DFT results

| Crystal | Space group | Theory | Remark | E − E<sub>lonsdaleite</sub> [meV atom⁻¹] |
|---|---|---|---|---|
| c-elemental silicon | - | PBE | doubtful: it includes the strain energy of another functional's geometry | -10.70 |
| diamond-cubic germanium | Fd-3m, No. 227 | r2SCAN | doubtful: it includes the strain energy of another functional's geometry | -18.61 |